Calculated properties

According to HSE06 on r2SCAN geometries, the 90° Shockley partial on (0001) in SiC [P63mc, #186] (4H polytype, Burgers vector 1/3⟨1-100⟩, line along ⟨11-20⟩, glide plane (0001), core structure: glide set, with the double-period reconstruction, dipole array with cores 19 Å apart) (remark: this method missed its lab check) has a highest occupied level relative to the bulk VBM, over both cores (bulk band gap 3.14 eV) of 0.49 eV and a lowest unoccupied level relative to the bulk VBM (over both cores, bulk band gap 3.14 eV) of 2.91 eV.

At the dielectric-dependent r2SCAN hybrid on r2SCAN geometries level, the 90° Shockley partial dislocation in GaAs [F-43m, #216] (Burgers vector 1/6⟨112⟩, line along ⟨110⟩, glide plane (111), core structure: glide set, with the single-period reconstruction, dipole array with cores 20 Å apart) (remark: the same calculation in HSE06 missed its lab check; the cell has little or no gap, so it may not be converged; an electronic state is unsure; bands overlap or are partly filled) shows a highest occupied level relative to the bulk VBM, over both cores (bulk band gap 1.37 eV) of 0.34 eV and a lowest unoccupied level relative to the bulk VBM (over both cores, bulk band gap 1.37 eV) of 0.34 eV.

According to r2SCAN meta-GGA, the positive Frank partial dislocation in AlSb [F-43m, #216] (Burgers vector b = 1/3⟨111⟩, dislocation line ∥ ⟨110⟩, stacking fault plane (111), most stable core found, periodic dipole array, core–core distance 23 Å) (remark: the same calculation in HSE06 missed its lab check) has a highest occupied level relative to the bulk VBM, over both cores (bulk band gap 1.52 eV) of 0.24 eV and a lowest unoccupied level relative to the bulk VBM (over both cores, bulk band gap 1.52 eV) of 0.42 eV.

According to dielectric-dependent r2SCAN hybrid on r2SCAN geometries, the 90° Lomer dislocation in ZnS [F-43m, #216] (1/2⟨110⟩(001) slip system, line along ⟨110⟩, most stable core structure found, dipole array with a core–core distance of 19 Å) (remark: the same calculation in HSE06 missed its lab check; the crystal between the cell's cores is strongly sheared) has a highest occupied level relative to the bulk VBM, over both cores (bulk band gap 3.95 eV) of 1.32 eV and a lowest unoccupied level relative to the bulk VBM (over both cores, bulk band gap 3.95 eV) of 3.39 eV.